Computed values

HfZrO4 (Pc), vacancy of Zr next to interstitial H, polar orthorhombic phase, Hf and Zr in alternate (001) planes, charge -3, C1 symmetry, local vibrational mode: the 2nd highest of 2, a bend or wag of H across its bond to O by PBEsol at r2SCAN's lattice → mode frequency (harmonic) 815 cm^-1
Al(N(CH₃)₂)Cl* → Al(N(CH₃)₂)* + Cl* on the Al/Ni-terminated NiAl(110) surface by r2SCAN+rVV10//rev-vdW-DF2 (remark: the same calculation in rev-vdW-DF2 missed its lab check) → activation energy from the adsorbed reactant 1.03 eV
Li-Ta co-doped wurtzite AlN with 8.33% Li and 8.33% Ta on the cation sites, fully relaxed, single Al₄₀Li₄Ta₄N₄₈ SQS, single domain by r2SCAN+rVV10 (remark: this method missed its lab check) → piezoelectric charge constant d33 12.9 pm/V, piezoelectric charge constant d31 -4.3 pm/V, piezoelectric charge constant d15 -2.4 pm/V, film piezoelectric modulus d33,f under substrate clamping, along c 9.04 pm/V
Al₅Mo (R3̄c), r2SCAN-optimized geometry by r2SCAN with spin–orbit coupling → Fermi velocity averaged over the Fermi surface 6.83 ×10⁵ m/s
4H-SiC (P63mc), B on C's site next to interstitial F, in its lowest form at each charge by DD-r2SCAN (remark: not checked against measurements) → min eig(Pij), elastic dipole tensor, q = +1, EF − E_VBM = 0 (positive for expansion) 11.4 eV, intermediate principal component of the defect elastic dipole in charge state +1, Fermi energy at the valence-band maximum, positive for a defect that expands the host 17.5 eV, largest principal elastic dipole component, q = +1, Fermi level referenced to and set at the VBM (positive sign for lattice dilation) 30.1 eV
O-vacancy defect near the interface between SiO₂ and Si(001), a-SiO₂, 3.1 Å from interface 2, 2-Si-bonded site, EF at Si VBM, chemical potential from the O₂ molecule by HSE06 (remark: one site in one model; the defect moves or rebonds away from this site; not checked against measurements) → defect formation energy in charge state -1 8.33 eV, defect formation energy in charge state -2 10.63 eV
V_O near the a-Al₂O₃/a-SiO₂ interface, a-SiO₂ side, 4.7 Å from interface 1, site with 2 Si nearest neighbors by HISS (remark: one site in one model; a metastable level in HSE06; a lower state of another sort isn't counted; the same calculation in HSE06 missed its lab check) → E(+2/+1) − EV, with EV of amorphous Al₂O₃ 4.27 eV, E(+1/0) − EV, with EV of amorphous Al₂O₃ 1.38 eV
hydroxylated (1̄11) facet of m-ZrO₂ bearing 2.3 terminal and 2.3 bridging OH groups plus 2.3 adsorbed H₂O per nm² by PBEsol ΔSCF on r2SCAN+rVV10 geometries (remark: its lab check passed, but had no case like this) → O 1s binding energy (interior line, about 5 Å deep, referenced to the vacuum level, calibrated to one measured line) 534.66 eV
F on O's site in amorphous In-Ga-Zn oxide (In:Ga:Zn = 1:3:6), charge +1, as a fluoride ion, with F bonded to Zn at 1.97 Å, Zn at 1.99 Å, In at 2.51 Å by r²SCAN (remark: a learned potential made the glass; a lower form of another sort isn't counted) → highest harmonic frequency from a partial Hessian of the defect atoms only 420 cm^-1, q_Bader of that F -0.80 e
low quartz (SiO₂), defect pair of Li in an interstitial position and substitutional C on the Si site (Liᵢ–C_{Si}), charge 0, C1 symmetry, local vibrational mode: the highest of 3, mainly a stretch of O-C by r²SCAN (remark: its lab check passed, but had no case like this) → Δω_harm (¹²C→¹³C at defect C) -19.0 cm^-1, harmonic wavenumber shift Δν for ¹⁸O-for-¹⁶O substitution at one oxygen atom 1.33 Å from the defect's carbon -32.1 cm^-1
a shorted capacitor of tetragonal (P4mm) PbTiO3 (001) between Pd(001) electrodes, 17 cation planes thick, ending in TiO2, fcc Pd strained to fit the film, abrupt single-domain model by PBEsol on r2SCAN+rVV10 geometries (remark: the same calculation in HSE06 missed its lab check; carriers spilled into the film in r2SCAN+rVV10, so barriers and fields reflect a pinned band edge, not the interface) → electron barrier height for polarization directed away from the interface 0.86 eV, φBn at the interface where P points from the film into the electrode -0.14 eV, φBp at the interface where P points from the electrode into the film 0.80 eV, hole injection barrier at the electrode to which the polarization points 1.79 eV
pristine C54 TiSi₂(001), C atom (in C4H10Ga; bonded to 2 H, C and Ga) of reacted GaEt3 (split into C4H10Ga (on Si and Ti) and C2H5 (on Si and Ti)), θ = 0.64 nm⁻² by r2SCAN on r2SCAN+rVV10 geometries (remark: the thin slab distorts; the surface is metastable, as it has a lower form; other products may be lower) → Bader atomic charge q(C) in the electronic ground state -0.27 e, Bader charge on C in the core-hole state, including the charge of the hole -1.16 e, increase in the adsorbate's Bader electron population with the core hole (an overestimate of the charge transfer) 0.62
TaB (Cmcm), unit cell chosen so that c < a < b by RPBE + Boltzmann transport with electron-phonon scattering (remark: the same calculation in r2SCAN missed its lab check on Hall coefficients for a constant mean free path) → low-field Hall coefficient R0 for H ∥ a at T = 295 K -5.42 ×10⁻¹⁰ m³/C, normal Hall coefficient at 295 K (low field along b, negative for n-type conduction) -3.54 ×10⁻¹⁰ m³/C, initial slope dρ_H/dB of the ordinary Hall resistivity at 295 K for B ∥ c (negative if electron-like) -8.49 ×10⁻¹⁰ m³/C, low-field ordinary Hall constant at 295 K, averaged over field directions (positive if hole-like) -5.82 ×10⁻¹⁰ m³/C, μ_Hall (295 K, e-ph scattering only, from direction-averaged quantities) 61 cm² V⁻¹ s⁻¹
amorphous InGaZnO4 of low density (5.24 g/cm³), O atom (bonded to 1 In, 2 Ga and 1 Zn; 2.87 Å from the defect) at an O vacancy holding one H (charge +1; as H on metal; the missing O was bonded to 1 In and 2 Zn; nearest metals Zn at 1.8 Å, In at 2.2 Å, Zn at 2.9 Å, Ga at 3.1 Å and Ga at 3.2 Å) by r²SCAN (remark: such values missed their lab check; a learned potential made the glass) → oxygen-17 quadrupolar coupling C_Q -2.72 MHz, quadrupolar asymmetry parameter ηQ 0.21
CCN* dissociation into CN* and C* on the Si-terminated NbSi₂(101̄2) surface by harmonic transition-state theory on rev-vdW-DF2 (remark: this method missed its lab check on barriers; the surface itself rearranges) → log10 of the forward rate constant in s⁻¹ at 200 °C -1.6, log10 of the forward rate constant in s⁻¹ at 300 °C 1.0, log10 of the forward rate constant in s⁻¹ at 400 °C 2.9, base-10 logarithm of the per-site reverse rate constant in s⁻¹ at 300 °C and unit coverages 5.8
gas-phase dissociation SeCl(SMe)⁺ → Se(SMe)⁺ + Cl by ωB97M-V//ωB97X-D3(BJ) (remark: not checked against measurements) → dissociation energy D_0 2.28 eV
amorphous In-Ga-Zn oxide (In:Ga:Zn = 2:1:2), O atom (bonded to 2 In and 2 Zn; 2.63 Å from the defect) at an O vacancy holding one H (charge -1; as H on metal; the missing O was bonded to 3 In and 1 Ga; nearest metals Ga at 1.6 Å, In at 2.2 Å, In at 2.4 Å, In at 2.5 Å and Ga at 3.4 Å) by r²SCAN (remark: not checked against measurements; a learned potential made the glass; it may ionize in a larger cell; metals trap two of the electrons, and in HSE06 such forms are almost never as stable as charge +1; includes a lasting rearrangement of the glass; without the cell's charged background, about 0.2 eV higher per unit of positive charge; with the core hole its sign may differ) → initial-state chemical shift of the O 1s binding energy from its mean in the defect-free film 0.03 eV, initial-state ΔBE(O 1s) vs. the same atom without the defect -0.25 eV
monoclinic (P21/c) HfO2 with Si on 6.25% of the cation sites, stress-free, one quasi-random Hf30Si2O64 cell by r2SCAN+rVV10 → angle between the a and c axes of the monoclinic cell (β) 99.5 degrees, unit-cell volume per cation site 34.14 Å³
non-crystalline WO₃ bearing 4.1 surface OH per nm² to mimic the native oxide of W metal in comparison with non-crystalline SiO₂ bearing 4.1 surface OH per nm², initial uptake of tricarbonyl(trimethylenemethane)ruthenium after the inhibitor (dimethylamino)trimethylsilane (100 Pa; a layer with a one-molecule gap in each cell wherever it stays), precursor partial pressure 10 Pa by transition-state theory on r2SCAN+rVV10 (no better than guessing on published processes) (remark: this method missed its lab check on sticking probabilities; first steps on ideal surfaces, not a film's selectivity; one patch of a glass that a learned potential made; the reference surface relaxed to a lower form; the slab has a lower form; this approach missed its lab check on selectivity; uptake on SiO2 is rough; uptake on oxidised W is rough) → orders of magnitude in uptake-rate ratio, oxidized W over SiO₂, at 150 °C 1.6
GaAs, substitutional Ni on the Ga site (Ni_{Ga}) by DD-RSH-CAM (remark: spin-orbit coupling matters here, and is left out; may be too deep; less sure for a partly filled d or f shell; this method missed its lab check) → acceptor level (0/-1) above Ev 0.32 eV, acceptor level (0/-1) below Ec 1.25 eV; vs expt.: GaAs (F-43m): defect level above the valence band = 0.38 eV (for Ni, acceptor, bulk material), defect level above the valence band = 0.2 eV (for Ni, acceptor, Ga site, Hall effect and optical)
thermal ALD of Mo on Mo(321) using MoO₂Br₂ and CH₃OH, doses: 10 Pa for 2 s then 100 Pa for 10 s, with 5 s purges by a mean-field microkinetic model on r2SCAN+rVV10//rev-vdW-DF2 (worse than guessing on published processes) (remark: this model missed its lab check; every site acts as a step edge in the model; saturation is unsure, as dense layers rebuild the surface; no growth of Mo, with solid MoBr2 favoured; that may be false, as this functional puts deposition too far uphill) → net Mo atom uptake per ALD cycle at 100 °C 0.00 atoms/nm²
AlN:In (8.33 cat%), layered hexagonal structure with the layers fixed flat, lattice-matched in plane to wurtzite (0001), biaxially strained by -2%, one SQS supercell (Al₄₄In₄N₄₈) by HSE06 on r2SCAN+rVV10 geometries (remark: not checked against measurements) → energy referenced to the wurtzite film 633.9 meV per formula unit
In-Ga-Zn oxide (amorphous, 4:1:1 metal atomic ratio), O atom (neighbours In at 2.05 Å (which has 5 O), In at 2.11 Å (6 O), In at 2.22 Å (6 O)), pristine structure from quench run 2, 1 eV line broadening, absolute energy scale set by the measured peak of ZnO by LAK with a full core hole on r2SCAN geometries (remark: such values missed their lab check; a learned potential made the glass) → E_onset (O K-edge, σ = 0.25 Mb) 530.75 eV, O K-edge absorption centroid position in the 528–548 eV window 538.17 eV, O K-edge XANES peak energy (peak 1 of 3) 533.0 eV, O K-edge NEXAFS peak energy (2nd peak out of 3) 539.1 eV, O K-edge absorption peak energy (3rd of 3 peaks) 547.1 eV
initially unpassivated AlN(101̄0) with fluorine adsorbed to an areal density of 4.3 atoms/nm², lateral cell area of 0.93 nm² by r2SCAN+rVV10 (remark: a rebuilt layer, which a real surface needn't reach; from a provisional projection) → average Al-N back-bond ICOHP before surface modification (bonds that stay intact, surface Al that receives 1 added F) -5.69 eV, average Al-N back-bond ICOHP after surface modification (unbroken bonds, surface Al with 1 added F) -5.75 eV